DFT results

At the r2SCAN meta-GGA level, Ca<sub>3</sub>GaN<sub>3</sub> (R3m) shows an energy separation between the two highest valence bands of 0.00 eV.
According to r2SCAN meta-GGA, DyLi<sub>2</sub>S<sub>4</sub>Y (P2/m) has an energy separation between the two highest valence bands of 0.07 eV.
At the r2SCAN meta-GGA level, H<sub>2</sub>HfSe (R3m) shows an energy separation between the two highest valence bands of 1.49 eV.
According to r2SCAN+rVV10, K<sub>2</sub>P<sub>2</sub>S<sub>7</sub>Sc (P-1) has an energy separation between the two highest valence bands of 0.02 eV.
According to r2SCAN+rVV10, C<sub>9</sub>H<sub>11</sub>CdCl<sub>2</sub>NO<sub>6</sub> (P-1) has an energy separation between the two highest valence bands of 0.00 eV.
At the r2SCAN+rVV10 level, P<sub>6</sub>Sr<sub>3</sub>Th<sub>2</sub>Zr (C2/m) shows an energy separation between the two highest valence bands of 0.00 eV.
According to r2SCAN meta-GGA, monoclinic Cu2GeS3 (Cc) has an energy separation between the two highest valence bands of 0.03 eV.
According to r2SCAN+rVV10, LiPSe<sub>4</sub>Zn (I-4) has an energy separation between the two highest valence bands of 0.57 eV.